Calculated properties

ScCu₄Cd (F4̄3m, #216) (lattice fixed to that of ScCu₄In) was studied in PBEsol, where its mean density of states in a window of roughly ±0.2 eV centred on EF equals 0.513 states/eV per atom.